DFT results

Q: What does PBEsol give for tetragonal BaMgSF₂ [P4mm]?
A: The isotropic shear modulus μ (Hill approximation) is 28.32 GPa, the Young's modulus E in the Hill approximation is 73.18 GPa, the C11 is 112.2 GPa, the C12 is 59.68 GPa and the C13 is 41.93 GPa.

Task: estimate the MACE-MPA-0 (machine-learned potential) result for trigonal Ta₄NbTiC₃ [P3m1].
Answer: isotropic shear modulus μ (Hill approximation) 103.7 GPa, Young's modulus E in the Hill approximation 273.1 GPa, C11 441.9 GPa, C12 153.7 GPa, C13 152.5 GPa and C33 438.5 GPa

Q: What does MACE-MPA-0 (machine-learned potential) give for orthorhombic Ta₂NbWCu₂ [Cmmm] (remark: doubtful: the cell is unstable against strain in DFT)?
A: The isotropic shear modulus μ (Hill approximation) is 43.59 GPa, the Young's modulus E in the Hill approximation is 121.2 GPa, the polycrystalline Poisson's ratio ν (Hill average) is 0.390, the longitudinal sound velocity v_l (polycrystalline) is 4.243 km s⁻¹, the polycrystalline transverse sound velocity is 1.801 km s⁻¹ and the Debye temperature from elastic wave velocities is 241.7 K.

Task: estimate the PBEsol result for trigonal GaAlAsSb [P3m1].
Answer: isotropic shear modulus μ (Hill approximation) 32.73 GPa, Young's modulus E in the Hill approximation 82.96 GPa, C11 106.1 GPa, C12 40.56 GPa, C13 28.57 GPa and C33 128.0 GPa

Q: What does PET-OMAD-S (machine-learned potential) give for tetragonal NbW₃ [P4/mmm]?
A: The isotropic shear modulus μ (Hill approximation) is 97.82 GPa, the Young's modulus E in the Hill approximation is 260.5 GPa, the C11 is 386.5 GPa, the C12 is 195.3 GPa, the C13 is 190.9 GPa and the C33 is 391.9 GPa.

Task: estimate the rVV10 result for monoclinic PtMnS₄ [P2/m] (remark: not the ground state).
Answer: isotropic shear modulus μ (Hill approximation) 26.20 GPa, Young's modulus E in the Hill approximation 65.41 GPa, max. atomic spin moment m_s 2.857 Bohr magnetons and polycrystalline Poisson's ratio ν (Hill average) 0.248

Task: estimate the PBEsol result for rhombohedral CaFe₂HfO₆ [R3] (remark: not the ground state; doubtful).
Answer: isotropic shear modulus μ (Hill approximation) 65.40 GPa, Young's modulus E in the Hill approximation 173.3 GPa, C11 300.7 GPa, C12 163.9 GPa, C13 110.1 GPa and C33 186.1 GPa

Q: What does PET-OMAD-S (machine-learned potential) give for RbCdPBr3Cl3 [P1]?
A: The isotropic shear modulus μ (Hill approximation) is 3.04 GPa, the Young's modulus E in the Hill approximation is 7.66 GPa, the polycrystalline Poisson's ratio ν (Hill average) is 0.258, the longitudinal sound velocity v_l (polycrystalline) is 1.703 km s⁻¹, the polycrystalline transverse sound velocity is 0.973 km s⁻¹ and the Debye temperature from elastic wave velocities is 100.3 K.

Q: What does HSE06 give for trigonal Hf₃VAl₂C₂ [P3m1]?
A: The isotropic shear modulus μ (Hill approximation) is 107.5 GPa, the Young's modulus E in the Hill approximation is 257.7 GPa, the C11 is 273.3 GPa, the C12 is 51.01 GPa, the C13 is 91.16 GPa and the C33 is 272.6 GPa.

Task: estimate the SevenNet-l3i5 (machine-learned potential) result for In5As3S3 [Pmm2].
Answer: isotropic shear modulus μ (Hill approximation) 13.35 GPa, Young's modulus E in the Hill approximation 34.78 GPa, polycrystalline Poisson's ratio ν (Hill average) 0.303, longitudinal sound velocity v_l (polycrystalline) 3.228 km s⁻¹, polycrystalline transverse sound velocity 1.716 km s⁻¹ and Debye temperature from elastic wave velocities 184.1 K

Q: What does PET-OMat-S (machine-learned potential) give for trigonal TlGeSbCl₆ [P312]?
A: The isotropic shear modulus μ (Hill approximation) is 4.56 GPa, the Young's modulus E in the Hill approximation is 12.38 GPa, the C11 is 25.88 GPa, the C12 is 17.27 GPa, the C13 is 10.00 GPa and the C33 is 14.21 GPa.

Task: estimate the LDA result for rhombohedral SnGe₃S₂Se₂ [R3m].
Answer: isotropic shear modulus μ (Hill approximation) 33.85 GPa, Young's modulus E in the Hill approximation 83.66 GPa, C11 118.7 GPa, C12 28.03 GPa, C13 35.31 GPa and C33 60.74 GPa

Q: What does PET-OMAD-S (machine-learned potential) give for tetragonal KNa₂PO₄ [I4̄2m]?
A: The isotropic shear modulus μ (Hill approximation) is 21.56 GPa, the Young's modulus E in the Hill approximation is 56.14 GPa, the C11 is 108.2 GPa, the C12 is 19.65 GPa, the C13 is 36.84 GPa and the C33 is 47.29 GPa.

Q: What does PET-MAD-S 1.6 (machine-learned potential) give for Al3AsSb2 [P-3m1]?
A: The isotropic shear modulus μ (Hill approximation) is 32.27 GPa, the Young's modulus E in the Hill approximation is 84.17 GPa, the C11 is 110.7 GPa, the C12 is 47.65 GPa, the C13 is 54.88 GPa and the C33 is 107.9 GPa.

Task: estimate the PET-OMat-S (machine-learned potential) result for rhombohedral La₂IrAg [R3m].
Answer: isotropic shear modulus μ (Hill approximation) 19.48 GPa, Young's modulus E in the Hill approximation 51.27 GPa, C11 70.36 GPa, C12 39.21 GPa, C13 31.34 GPa and C33 73.51 GPa

Q: What does PBEsol give for tetragonal Hg₄SeSPo₂ [I4̄]?
A: The isotropic shear modulus μ (Hill approximation) is 11.85 GPa, the Young's modulus E in the Hill approximation is 32.67 GPa, the C11 is 54.28 GPa, the C12 is 40.41 GPa, the C13 is 40.26 GPa and the C33 is 53.37 GPa.

Task: estimate the r2SCAN result for tetragonal SiSe₂ (silicon diselenide) [I4̄2d].
Answer: isotropic shear modulus μ (Hill approximation) 17.37 GPa, Young's modulus E in the Hill approximation 42.23 GPa, C11 48.42 GPa, C12 -1.23 GPa, C13 23.81 GPa and C33 43.25 GPa

Task: estimate the PET-OMAD-S (machine-learned potential) result for monoclinic Sc₄TeSe₅ [C2].
Answer: isotropic shear modulus μ (Hill approximation) 28.29 GPa, Young's modulus E in the Hill approximation 74.08 GPa, max. Γ phonon freq. (computed cell) 288.6 1/cm, formation energy referenced to the R3̄c phases of Sc₂Se₃ and Sc₂Te₃ 11.83 meV atom⁻¹, polycrystalline Poisson's ratio ν (Hill average) 0.309 and longitudinal sound velocity v_l (polycrystalline) 4.637 km s⁻¹

Q: What does SevenNet-l3i5 (machine-learned potential) give for MgZrNi2 [Amm2]?
A: The isotropic shear modulus μ (Hill approximation) is 29.88 GPa, the Young's modulus E in the Hill approximation is 81.83 GPa, the polycrystalline Poisson's ratio ν (Hill average) is 0.369, the longitudinal sound velocity v_l (polycrystalline) is 4.897 km s⁻¹, the polycrystalline transverse sound velocity is 2.228 km s⁻¹ and the Debye temperature from elastic wave velocities is 296.3 K.

Task: estimate the PET-OMat-S (machine-learned potential) result for monoclinic YInSc₂Ga₂N₆ [Cm].
Answer: isotropic shear modulus μ (Hill approximation) 45.44 GPa, Young's modulus E in the Hill approximation 116.7 GPa, polycrystalline Poisson's ratio ν (Hill average) 0.284, longitudinal sound velocity v_l (polycrystalline) 5.207 km s⁻¹, polycrystalline transverse sound velocity 2.858 km s⁻¹ and Debye temperature from elastic wave velocities 404.8 K

Task: estimate the PET-OMat-S (machine-learned potential) result for rhombohedral Pb₂CdSnS₄ [R3̄m].
Answer: isotropic shear modulus μ (Hill approximation) 20.73 GPa, Young's modulus E in the Hill approximation 55.36 GPa, C11 77.17 GPa, C12 43.02 GPa, C13 45.33 GPa and C33 83.99 GPa

Q: What does PBEsol give for KNaTl2Si2 [P4mm]?
A: The isotropic shear modulus μ (Hill approximation) is 8.73 GPa, the Young's modulus E in the Hill approximation is 23.67 GPa, the C11 is 39.75 GPa, the C12 is 32.90 GPa, the C13 is 16.81 GPa and the C33 is 38.25 GPa.

Task: estimate the PBEsol result for Ag2GaAlSe4 [I-42m].
Answer: isotropic shear modulus μ (Hill approximation) 18.06 GPa, Young's modulus E in the Hill approximation 49.32 GPa, C11 71.91 GPa, C12 53.33 GPa and C13 54.03 GPa

Q: What does PBE0 give for rhombohedral MgY₂SiO₆ [R3̄]?
A: The isotropic shear modulus μ (Hill approximation) is 80.40 GPa, the Young's modulus E in the Hill approximation is 209.5 GPa, the C11 is 330.2 GPa, the C12 is 128.6 GPa, the C13 is 80.99 GPa and the C33 is 355.6 GPa.